Simulation summary

r²SCAN+U gives Ba3SrU2O9 (C2) a net magnetization of 0.00 μB per atom.